Calculated properties

compound & symmetry & case & functional & remark & result \\
\hline
Bi2ScAlO6 & R3 & - & LDA & doubtful: it includes the strain energy of another functional's geometry & enthalpy of formation -2.4 eV/atom \\
In7GaSe5S3 & - & Sn substituting for In (site 1 of 7) in a sheet, 1 in 14 & HSE & - & substitutional energy 1.6 eV \\
Hg$_2$Mg$_5$CdTe$_8$ & Pm, #6 & - & GGA-PBEsol & - & V/N 34 Å³ per atom \\
Sc2SbS & R-3m & Te substituting for S, 1 in 7 & HSE & doubtful: it includes the strain energy of another functional's geometry & substitutional energy 1.4 eV \\
In$_2$Al & Fddd, #70 & neutral Al$_{i}$, 36-atom supercell, In-rich conditions & GGA-PBEsol & doubtful & E$_f$ 0.1 eV \\
CsCl-type cobalt monosilicide & Pm$\bar{3}$m, #221 & Re$_{Co}$, 1/16 substitution & r2SCAN+rVV10 & - & mean density of states in a window of roughly ±0.4 eV centred on E$_F$ 0.348 states/eV per atom; spin polarisation near the Fermi level -31.12 %; net μ$_{spin}$ per cell 13.3 μ_B; largest atomic spin magnetic moment 0.989 μ_B \\
BaLaTe2 & R-3m & (10-10) surface, 8.0 Å film & r²SCAN & - & mean density of states in a window of roughly ±0.2 eV centred on E$_F$ 0.886 states/eV per atom \\
Nb$_4$AuSiC$_2$ & P$\bar{6}$m2, #187 & (11$\bar{2}$0) facet, d$_{slab}$ = 6.3 Å & HSEsol & - & mean density of states in a window of roughly ±0.2 eV centred on E$_F$ 0.350 states/eV per atom \\
Cd$_7$HgS$_7$Se & Cm, #8 & neutral V$_{S}$ (site 4 of 5), 32 atoms per supercell & OFR2 & - & calculated largest gap near E$_F$ 1.302 eV; calculated HOMO-LUMO energy gap ΔE$_{HL}$ 1.302 eV \\
Co2WSi2 & I4/mmm & (100) surface, 7.0 Å film & GGA-PBEsol & - & mean density of states in a window of roughly ±0.2 eV centred on E$_F$ 0.859 states/eV per atom \\
Sr$_3$Cr$_2$O$_8$ & C2, #5 & neutral V$_{Sr}$ (8-fold site), 26 atoms per supercell & r²SCAN & - & greatest distance moved by any host atom 0.310 Å \\
ZrAlNb$_2$C$_3$ & Cm, #8 & - & HSE & - & enthalpy of formation -0.4 eV/atom \\